First-principles data

| crystal | space group | method | remark | result |
|---|---|---|---|---|
| C3Ta2V | C2/m, monoclinic | r²SCAN | - | largest atomic moment 0.83 μB; magnetisation 0.00 T; size of the spin polarisation at Fermi level 0.00 %; lead of parallel spins over the best other order -27 meV per magnetic atom |
| La3MnSi5 | Fdd2, orthorhombic | r²SCAN | - | largest atomic moment 3.47 μB; magnetisation 0.22 T; size of the spin polarisation at Fermi level 27 %; lead of parallel spins over the best other order 17 meV per magnetic atom |
| GdGe39PS31Se8 | P1, triclinic | r²SCAN | the magnetic order is undecided | largest atomic moment 6.98 μB; magnetisation 0.04 T; lead of parallel spins over the best other order 0.0 meV per magnetic atom |
| BaCoN | P4/mmm, tetragonal | r²SCAN | - | largest atomic moment 1.38 μB; magnetisation 0.00 T; size of the spin polarisation at Fermi level 0.00 %; lead of parallel spins over the best other order -314 meV per magnetic atom |
| Ba4AgMo5O20 | P-1 | r2SCANh | the magnetic order is undecided | largest atomic moment 0.50 μB; magnetisation 0.00 T; lead of parallel spins over the best other order 0.0 meV per magnetic atom |
| CeNbO4 | C2/c | r²SCAN | the magnetic order is undecided | largest atomic moment 0.94 μB; magnetisation 0.14 T; lead of parallel spins over the best other order 0.0 meV per magnetic atom |
| RuIr3O8 | Immm | r²SCAN | - | largest atomic moment 0.49 μB; magnetisation 0.05 T; size of the spin polarisation at Fermi level 9 %; lead of parallel spins over the best other order 9 meV per magnetic atom |
| KRhTe | P4/nmm, tetragonal | r2SCAN+rVV10 | the magnetic order is undecided | largest atomic moment 0.49 μB; magnetisation 0.00 T; size of the spin polarisation at Fermi level 0.00 %; lead of parallel spins over the best other order -1 meV per magnetic atom |
| Ag2NiPt2 | I4/mmm, tetragonal | r²SCAN | - | largest atomic moment 1.09 μB; magnetisation 0.00 T; size of the spin polarisation at Fermi level 0.00 %; lead of parallel spins over the best other order -7 meV per magnetic atom |
| Mg3Si2Y4 | Amm2, orthorhombic | r²SCAN | - | largest atomic moment 0.31 μB; magnetisation 0.00 T; size of the spin polarisation at Fermi level 0.00 %; lead of parallel spins over the best other order -13 meV per magnetic atom |
| Mg4NbO48P15V4 | P1, triclinic | r2SCAN+U | the magnetic order is undecided | largest atomic moment 2.26 μB; magnetisation 0.16 T; lead of parallel spins over the best other order 0.0 meV per magnetic atom |
| CaNi4O8 | P6_3/mmc, hexagonal | r2SCAN+U+rVV10 | - | largest atomic moment 1.68 μB; magnetisation 0.00 T; lead of parallel spins over the best other order -2 meV per magnetic atom |
| O6TiV2 | P4_2/mnm, tetragonal | r2SCAN+U | - | largest atomic moment 0.83 μB; magnetisation 0.26 T; lead of parallel spins over the best other order 5 meV per magnetic atom |
| F4V | P2_1/c, monoclinic | r2SCAN+U+rVV10 | - | largest atomic moment 0.75 μB; magnetisation 0.00 T; lead of parallel spins over the best other order -6 meV per magnetic atom |
| N2Pt2Zr3 | R-3m, rhombohedral | r²SCAN | - | largest atomic moment 0.14 μB; magnetisation 0.10 T; size of the spin polarisation at Fermi level 17 %; lead of parallel spins over the best other order 4.7 meV per magnetic atom |
| Fe4Ge5Mn6Si | Cm, monoclinic | r²SCAN | - | largest atomic moment 3.51 μB; magnetisation 0.00 T; size of the spin polarisation at Fermi level 0.00 %; lead of parallel spins over the best other order -28 meV per magnetic atom |